DFT results

compound, symmetry, system, theory, result
ordered In0.5Al0.5Cl3, C2, +0.5% uniaxial strain along [100], r2SCAN+D3(BJ), theoretical smallest direct gap 4.507 eV
HfZr2N2, Immm, -, HSE, density of states within about 0.2 eV of the Fermi level 0.317 states/eV per atom; shear modulus (Hill average) 124.0 GPa; Young's modulus (Hill average) 309.7 GPa; Poisson's ratio (Hill average) 0.249; longitudinal speed of sound in a polycrystal 6.407 km/s; transverse speed of sound in a polycrystal 3.705 km/s